formula & case & method & remark & result \\
\hline
additional ruthenium atom in the amorphous Ti$_{42}$C$_{17}$N$_{41}$ matrix & relaxed from the largest voids, site-averaged & r²SCAN & this method missed its lab check; a learned potential made the glass; single hops understate the barrier to diffusion & energy barrier of the most facile single hop 1.44 eV; solution energy at the easiest hop's saddle against bulk Ru 2.16 eV \\
additional copper atom in the amorphous Ta$_{50}$Si$_{20}$N$_{30}$ matrix & relaxed from the largest voids, site-averaged & r²SCAN & this method missed its lab check; a learned potential made the glass; single hops understate the barrier to diffusion & energy barrier of the most facile single hop 0.92 eV; solution energy at the easiest hop's saddle against bulk Cu 1.38 eV \\